Computed values

When AlSc3N (Pm-3m) is measured, the Young's modulus is 249 GPa (cubic). We ran r2SCAN on perovskite AlSc3N and found that its shear modulus μ is 94 GPa and its elastic modulus is 222 GPa.
We ran r2SCAN on ReTaSi [Ima2] and found that its mass per unit volume is 14.71 g/cm³, its energy relative to competing phases is -38 meV per atom, its cohesive energy per atom is 7.27 eV per atom and its density of states at the Fermi level is 0.27 per eV per atom.
When Ga4BaO7 [C2/c] is calculated with a calculation of effective masses (r²SCAN on HSE06's structure, without spin-orbit coupling), the DOS effective mass of electrons mde is 0.38 m₀, the DOS effective mass md* for holes is 8.05 m₀, the average effective mass of holes is 2.51 m₀, the minimum CB to CB+1 separation ΔE_min around the CBM is 2.39 eV, the effective electron mass mn* in the direction of lowest mass is 0.37 m₀ and the maximum directional electron effective mass is 0.39 m₀.
We ran r2SCAN on Al7Pt4Sc3 [C2/m] and found that its heat of formation is -1.03 eV per atom.
We ran r2SCAN on a (201)-oriented Ti2Sc2N3 surface [C2/m] and found that its E_vac − EF is 3.06 eV.
When Al4SiC4 [Pnma] is calculated with r2SCAN, the heat of formation is -0.21 eV per atom.
When Hf3ZrC4 [Pm-3m] is calculated with r2SCAN, the mean atomic volume is 12.6 Å3/atom.
When FeTi2Hf8Sb5 [I422] is calculated with r2SCAN, the mass per unit volume is 11.24 g/cm³, the energy relative to competing phases is -10 meV per atom, the cohesive energy per atom is 5.40 eV per atom and the density of states at the Fermi level is 0.66 per eV per atom.
Measurements on CdS (P63mc) find a bulk modulus of 62 GPa. We ran r²SCAN+rVV10 on zinc blende CdS and found that its bulk elastic modulus is 63 GPa.
We ran the study of doping limits (r²SCAN, against HSE06's band edges) on MgCd4Te5 [I-4m2] and found that its n-type Fermi-level pinning position below the conduction band edge is -0.29 eV and its p-type Fermi level limit above Ev is -0.04 eV.
We ran r2SCAN on MnCu16Ca7S16 [P-3m1] and found that its bulk elastic modulus is 85 GPa.
We ran r2SCAN on LiPd6Pt [Fm-3m] and found that its calculated E_gap is 0.00 eV.
When a (001)-oriented Ti5Te surface [C2/m] is calculated with PBEsol, the E_vac − EF is 3.80 eV.
When Sn3Na4S8 [C2/c] is calculated with r²SCAN+rVV10, the mean atomic volume is 23.9 Å3/atom.
We ran r2SCAN on NaCo3O6 [C2/m] and found that its magnetic moment per atom is 0.00 μ_B/atom.
We ran r²SCAN+rVV10 on a (110)-oriented Cd2HgY3Cs3Se9 surface [Cmcm] and found that its surface energy per unit area is 0.39 J/m^2.